crystal	space group	method	remark	result
K2NaInI4	P2/m	DFT-PBEsol	-	orientationally averaged effective hole mass (harmonic average) 1.129 m₀; arithmetic mean of the Voigt and Reuss shear moduli 6.56 GPa; Hill-averaged Young's modulus 17.11 GPa; polycrystalline Poisson's ratio ν (Hill average) 0.305; polycrystalline P-wave velocity 2.492 km/s
Ca2ZnAs2	Cmc2_1	r2SCAN+D3(BJ)	-	orientationally averaged effective hole mass (harmonic average) 0.313 m₀
BiSbSSe2	Cm	rVV10	doubtful: the gap is so narrow that the bands may be inverted	orientationally averaged effective hole mass (harmonic average) 0.331 m₀
SrTiIrIn	F-43m	DFT-r2SCAN	doubtful	orientationally averaged effective hole mass (harmonic average) 0.591 m₀
CsBaSb	P4/nmm	DFT-r2SCAN	doubtful	orientationally averaged effective hole mass (harmonic average) 0.993 m₀
Sn3PbF4Br4	Cm	rVV10	doubtful	orientationally averaged effective hole mass (harmonic average) 0.475 m₀
SrSiAsP	I2_12_12_1	r2SCAN+D3(BJ)	-	orientationally averaged effective hole mass (harmonic average) 0.358 m₀; Γ-point frequency of the computational cell's topmost phonon branch 485.4 cm⁻¹
FrRuF6	R-3	SCAN+rVV10	doubtful	orientationally averaged effective hole mass (harmonic average) 7.585 m₀; max. atomic spin moment ms 2.151 μ_B
ThCdNAs	R-3m	DFT-r2SCAN	-	orientationally averaged effective hole mass (harmonic average) 0.496 m₀
TlRbHgTe	F-43m	TASK	-	orientationally averaged effective hole mass (harmonic average) 1.513 m₀; median ħω of optical transitions 3.812 eV
BaCa2PSb	P4mm	DFT-PBEsol	doubtful	orientationally averaged effective hole mass (harmonic average) 1.183 m₀
Ba2Al2O5	C2/m	r2SCAN+D3(BJ)-ATM	doubtful	orientationally averaged effective hole mass (harmonic average) 2.871 m₀